Computed values

ωB97M-V//r2SCAN+rVV10 with a CCSD(T) cluster correction run on amorphous Si3N4 with 4.3 NH2 and 4.3 NH per nm², reaction N-H* + IMe → N* and (IMe·H)* (IMe = 1,3-dimethylimidazol-2-ylidene), 1.16 nm² cell (remark: r2SCAN+rVV10 missed its lab check on barriers; its edge-sharing tetrahedra may be unusually reactive; one patch of a glass that a learned potential made; the slab has a lower form) finished: transition-state energy relative to the separated reactants = -0.41 eV
LAK on r2SCAN geometries run on amorphous In-Ga-Zn oxide (In:Ga:Zn = 5:1:3), Zn atom (bonded to 4 O; 3.58 Å from the defect) at an O vacancy (charge 0; the missing O was bonded to 2 In, 1 Ga and 1 Zn; nearest metals Ga at 1.8 Å, In at 2.1 Å, In at 2.1 Å, Zn at 2.5 Å and Ga at 3.5 Å) (remark: such values missed their lab check; a learned potential made the glass) finished: C_Q (e²qQ/h) of ⁶⁷Zn = -25.4 MHz
DFT (LDA) run on (001)-oriented TiO2/SnO2 superlattice in the rutile structure, 3 and 1 cation planes in turn, stress-free, space group Imma, the ideal rutile cell's axes a ≤ b, single domain at 0 K and fixed strain (remark: the same calculation in r2SCAN+rVV10 missed its lab check; undoped rutile TiO2 comes out much too soft) finished: dielectric constant κ normal to the layers, averaged over the field range ±1 MV/cm = 137, induced dipole moment per unit volume perpendicular to the layers at 1 MV/cm = 12.03 μC/cm2, energy-storage density W at E = 1 MV/cm (E ⊥ layers) = 5.70 J/cm³
a collision-limit estimate on PBE0-D3(BJ) run on gas-phase reaction TiF(OMe)3 → Ti(OMe)3 + F (remark: not checked against measurements) finished: log10 of the upper limit to the high-pressure-limit rate constant (s⁻¹) at 200 °C = -41.9, log10 of the upper limit to the high-pressure-limit rate constant (s⁻¹) at 300 °C = -31.2, log10 of the upper limit to the high-pressure-limit rate constant (s⁻¹) at 400 °C = -23.7
hybrid DFT (HSE06) run on baddeleyite-type hafnium dioxide, Na atom occupying a Hf lattice site (NaHf), spin state with total moment 3 μB for defect charge +2 and 2 μB for defect charge +1 (remark: the spin is unsure; the same atoms are lower as another defect; from an extrapolated curve; such values missed their lab check) finished: relaxation energy in charge state +2, from the equilibrium geometry of charge state +1 = 1.05 eV, mean number of phonons emitted (Huang–Rhys factor) on relaxing in charge state +2 from the charge +1 geometry = 32
rev-vdW-DF2 run on interstitial C atom beneath the Rh(100) surface, energetically most favourable site 2.15–4.3 Å into the slab, at 1.7 C atoms per square nanometre finished: C vibrational frequency (lowest of three modes, frozen lattice) = 536 cm⁻¹, ν_mid(C) (middle of 3 modes, fixed host) = 569 cm⁻¹, wavenumber ν̃ of the highest of three localised carbon vibrations in a static lattice = 574 cm⁻¹
DFT (r2SCAN) run on amorphous mixed oxide of indium, gallium and zinc in the atomic proportions 1:4:1, Zn atom (bonded to 4 O; to 5 O without the defect; 3.82 Å from the defect) at an O vacancy holding one H (charge -1; as H on metal; the missing O was bonded to 3 Ga; nearest metals Ga at 1.8 Å, Ga at 2.2 Å, Ga at 2.4 Å, Ga at 2.8 Å and Zn at 3.2 Å) (remark: such values missed their lab check; a learned potential made the glass; it may ionize in a larger cell; metals trap two of the electrons, and in HSE06 such forms are almost never as stable as charge +1) finished: C_Q (e²qQ/h) of ⁶⁷Zn = -9.4 MHz, EFG asymmetry parameter η = 0.41
HISS run on zinc blende SiGe, B-vacancy pair (BGe–VSi), chemically ordered alloy, total spin moment of 2 μ_B in the -1 charge state and 1 μ_B in the -2 charge state (remark: the spin is unsure; the pair isn't bound at some charges; this method missed its lab check) finished: trap level E_t − E_v (-1/-2) = 1.16 eV, trap depth E_c − E_t (-1/-2) = 0.19 eV
r2SCAN molecular dynamics run on Si in Fd-3m, recoiling Si atom, bonded to 4 Si, 144-atom cell at 0 K, kicked along [1 -0.62 0.12], 43° from pointing at a bonded neighbour, on a line that passes 1.0 Å from the Si atom 3.7 Å ahead finished: highest kinetic energy reached by any atom except the primary knock-on atom after a recoil of 17.2 eV = 2.0 eV
DD-PBE0 run on fluorine incorporated in place of oxygen in an amorphous In-Zn-O network (In-to-Zn ratio of 1 to 1), at an O position whose bonds measured 1.87 and 1.95 Å to Zn and 2.03 Å to In before the defect was introduced (remark: a learned potential made the glass; not checked against measurements; one site in one model) finished: trap depth E_c − E_t (+1/-1) = -0.16 eV
PBEsol + defect scattering theory run on elemental ruthenium in P63/mmc, hexagonal, vacancy (VRu) finished: Tr(Δρ_0)/(3c) (c → 0) = 6.86 μΩ cm per at.%
DFT (r2SCAN) run on aluminium in Fm-3m, cubic, Mn-F pair (Mn on Al's site and F off-centre on a vacant Al site), 108-site supercell, pair separation 4.26 Å, lattice-site separation 2.82 Å, no common host neighbors, F coordinated by 3 Al finished: atomic magnetic moment of manganese = 3.37 μB, atomic magnetic moment of fluorine = 0.00 μB
rev-vdW-DF2 run on SiI2CH2CHCH2_ad → SiICH2CHCH2_ad + I_ad on IrSi (011) (Si-terminated, axes b < a < c) (remark: this method missed its lab check; the saddle has no imaginary mode on a rigid slab) finished: forward activation barrier from the adsorbed reactant = 0.09 eV
hybrid DFT (HSE06) run on SiO2/4H-SiC(11-20) stack, Si atom (bonded to 3 C at 1.84 to 1.85 Å; 2.0 Å from the defect's centre; 2.1 Å into the 4H-SiC from the interface) at a C vacancy (charge +2; 3.8 Å into the 4H-SiC from the interface) in a stack (remark: one small model of the interface) finished: q_Si (IAO, ground state) = 0.94 e
vdW-DF2 run on SiH3Cl adsorbed on the clean Co(0001) surface, coverage 1.19 per nm², reacted: split into SiH2Cl (on Co) and H (on Co), 1 Si-H bond opened (remark: the same calculation in r2SCAN+rVV10 missed its lab check) finished: reactive adsorption energy relative to the gas-phase molecule (negative = exothermic) = -0.78 eV
HSE06 on r2SCAN+rVV10 geometries run on Sr-substituted m-phase HfO2 (P21/c) with a Sr cation fraction of 9.38% and a compensating O-vacancy fraction of 4.69%, no applied stress, one SQS realization with cell contents Hf29Sr3O61 (remark: not checked against measurements) finished: calculated electronic band gap (counting any defect levels) = 5.2 eV